Computed values

crystal, space group, method, remark, result
Ti2NiRu, P4/mmm, DFT-r2SCAN, "metallic, and in good metals electrons carry most of the heat", bulk over shear modulus 2.37; longitudinal sound speed 6.32 km/s; transverse sound speed 3.29 km/s; mean sound speed 3.68 km/s; Debye temperature 455 K; minimum lattice thermal conductivity 1.2 W/(m K)
LaRuSn, C2/m, DFT-r2SCAN, -, calculated band gap with spin-orbit coupling 0.00 eV
YbOBr, P4/nmm, r²SCAN+rVV10, -, "electrons per atom (filled shells, Yb 5d) 1.2; band centre from the valence band top (filled shells, Yb 5d) -2.94 eV; electrons per atom (filled shells, Yb 4f) 13.1; band centre from the valence band top (filled shells, Yb 4f) -1.73 eV; electrons per atom (filled shells, O 2p) 4.9; band centre from the valence band top (filled shells, O 2p) -2.56 eV"
KFe2Mo2O10H3, C2/m, DFT-HSE06, -, calculated least direct gap 2.72 eV
Pt2Cu2ZnGa2, C2/m, DFT-r2SCAN, -, mean Bader basin volume (Pt) 19.0 Å³; mean Bader basin volume (Cu) 11.9 Å³; mean Bader basin volume (Zn) 10.6 Å³; mean Bader basin volume (Ga) 12.1 Å³
SrIr2Sb2, P2_1/m, DFT-r2SCAN, -, interband ε2 (0.5 eV) 54; interband ε2 (0.75 eV) 39; interband ε2 (1 eV) 34; interband ε2 (1.25 eV) 27; interband ε2 (1.5 eV) 21; interband ε2 (2 eV) 13
Sn2P5O15, Pc, DFT-r2SCAN, -, volume 14.1 Å³ per atom
Y6AuZn2, Immm, DFT-r2SCAN, -, formation energy -0.35 eV per atom
NaMg3AlMo5O20, P-1, DFT-r2SCAN, -, formation energy -2.46 eV per atom
Ho4RuBr5, P4_2/nnm, r²SCAN+rVV10, -, electron effective mass 5.10 electron masses
MoPt2, I4/mmm, DFT-r2SCAN, -, wavelength (dip in reflectance) 450 nm; reflectance (dip in reflectance) 57 %
Ba2Sn2Sb2P, C2/m, r²SCAN+rVV10, -, interband ε2 (0.5 eV) 14; interband ε2 (0.75 eV) 8.9; interband ε2 (1 eV) 13; interband ε2 (1.25 eV) 11; interband ε2 (1.5 eV) 14; interband ε2 (2 eV) 13